Task: estimate the PET-OMat-S (machine-learned potential) result for a Ta_Nb center in TiNbWAl9 [No. 8] (1/5 substitution).
Answer: substitution energy 0.39 eV

Task: estimate the DFT (r2SCAN) result for a N_S center (next to 6 Sr) in Sr3CaS4 [No. 123] (1/16 substitution).
Answer: lattice constant a 4.199 Å, lattice constant c 11.81 Å, mean distance from the doped site to its 6 nearest neighbours 2.867 Å and change in volume per atom -1.937 %

Q: What does DFT (r2SCAN) give for W substituting for Ti in TiCuAl6 [P4/mmm] (1 in 4)?
A: The substitution energy is 1.32 eV.

Task: estimate the optPBE-vdW result for a neutral Co-on-P antisite (9-fold site) in Co7P4 [P-6m2] (33-atom cell).
Answer: density of states within about 0.4 eV of the Fermi level 1.089 states/eV per atom, spin polarisation near the Fermi level -24.45 %, net spin moment of the cell 8.563 μB and largest spin moment on one atom 1.997 μB

Task: estimate the DFT (PBEsol) result for Fe2TiO5 (ferric titanate) [No. 15].
Answer: largest spin moment on one atom 3.390 μB

Task: estimate the DFT (r2SCAN) result for Sr2PtPd3Al4 [No. 115].
Answer: density of states within about 0.4 eV of the Fermi level 0.462 states/eV per atom

Q: What does DFT (r2SCAN) give for a neutral v_Zr center (site 1 of 2) in Zr3TaN4 [No. 166] (32 atoms per supercell)?
A: The density of states within about 0.4 eV of the Fermi level is 0.269 states/eV per atom.

Q: What does DFT (PBEsol) give for a Te_As center in Ba2Ca2As2O [No. 139] (1/10 substitution)?
A: The computed widest gap near the Fermi level is 0.433 eV and the computed gap between filled and empty levels is 0.000 eV.

Task: estimate the DFT (r2SCAN) result for Cu substituting for Mn in MnSe [I-4m2] (1 in 16).
Answer: net spin moment of the cell 4 μB and largest spin moment on one atom 4.383 μB

Q: What does PET-MAD-S 1.6 (machine-learned potential) give for CaAuMgZnGa [No. 5]?
A: The shear modulus (Hill average) is 18.83 GPa, the Young's modulus (Hill average) is 51.34 GPa, the energy of mixing from CaAuZn2Ga and CaAuMg2Ga in the I4mm structure is -5.817 meV/atom, the Poisson's ratio (Hill average) is 0.363, the longitudinal speed of sound in a polycrystal is 3.715 km/s and the transverse speed of sound in a polycrystal is 1.720 km/s.

Task: estimate the r2SCAN+rVV10 result for a Sn_Co center in B2 CoGa [No. 221] (1/16 substitution).
Answer: substitution energy 2.69 eV

Q: What does DFT (PBEsol) give for the (110) face of TiVZn4 [No. 123] (9.6 Å thick film) (remark: doubtful)?
A: The surface energy is 1.71 J/m².

Task: estimate the HSEsol result for the (110) face of Rh2ZnGe [No. 123] (8.5 Å thick film).
Answer: work function 4.84 eV

Q: What does WC give for Ga2AsSb [No. 4]?
A: The density of states within about 0.2 eV of the Fermi level is 0.393 states/eV per atom.

Task: estimate the DFT (LDA) result for the (010) face of LaY5Sb6 [No. 12] (19.6 Å thick film) (remark: doubtful: it includes the strain energy of another functional's geometry).
Answer: surface energy 1.27 J/m²

Task: estimate the r2SCAN-L result for a neutral Nb-on-Al antisite in Nb2RhAl3 [P63/mmc] (36-atom cell, from the pure elements) (remark: doubtful: it includes the strain energy of another functional's geometry).
Answer: formation energy 1.35 eV

Task: estimate the hybrid DFT (HSE06) result for PtTa2Te3Se3 [Cm] (remark: doubtful: it includes the strain energy of another functional's geometry).
Answer: formation energy -0.63 eV per atom

Task: estimate the AM05 result for a Bi_Si center in linzhiite (iron disilicide) (1/16 substitution).
Answer: density of states within about 0.4 eV of the Fermi level 0.439 states/eV per atom, spin polarisation near the Fermi level 20.14 %, net spin moment of the cell 2.219 μB and largest spin moment on one atom 0.534 μB

Task: estimate the DFT (LDA) result for the (10-10) face of KBiTe2 [No. 166] (3.9 Å thick film) (remark: doubtful: it includes the strain energy of another functional's geometry).
Answer: surface energy 0.46 J/m²

Task: estimate the DFT (r2SCAN) result for the (110) face of Heusler TiFe2Ga (8.1 Å thick film).
Answer: density of states within about 0.2 eV of the Fermi level 0.750 states/eV per atom, spin polarisation near the Fermi level -39.44 % and largest spin moment on one atom 2.534 μB

Task: estimate the DFT (r2SCAN) result for Ca3La4 [I4/mmm].
Answer: density of states within about 0.2 eV of the Fermi level 1.225 states/eV per atom

Task: estimate the optB86b-vdW result for the (101) face of Nb2Cu [No. 140] (13.3 Å thick film).
Answer: computed band gap 0.00 eV

Task: estimate the SevenNet-0 (machine-learned potential) result for Sc4FeAl3 [No. 123].
Answer: bulk modulus 84 GPa

Q: What does PET-MAD-S 1.6 (machine-learned potential) give for Mo3PtSe4Te4 [No. 160]?
A: The bulk modulus is 63 GPa.